First-principles data

We ran transition-state theory on HSE06-D3(BJ)//r²SCAN+rVV10 on the reaction Mo(CO)6 → Mo(CO)5* + CO on bare noncrystalline HfO2 (at a gas pressure of 10 Pa, in a 1.19 nm² simulation cell) (remark: not checked against measurements; one patch of a glass that a learned potential made) and found that its −kB d ln k_des/d(1/T) of the gaseous product at 250 °C is 0.20 eV and its log10 of the rate coefficient for desorption of the gaseous product in s⁻¹ at 250 °C is 12.5.
When the reaction C6H6O3P* + H* → PhPO3H2 at a full inhibitor layer of phenylphosphonic acid (bound by PhPO3H2 + OH* → PC6H6O3* + H2O; 3.4 per nm²) on amorphous SiO2 with 4.1 OH/nm² (1.45 nm² surface unit cell) is calculated with transition-state theory on ωB97M-V//r²SCAN+rVV10 (remark: r2SCAN+rVV10 missed its lab check on layers' densities and losses; one patch of a glass that a learned potential made; the slab has a lower form), the −kB d ln k_des/d(1/T) of the gaseous product at 250 °C is 1.44 eV and the log10 of the rate coefficient for desorption of the gaseous product in s⁻¹ at 250 °C is 5.4.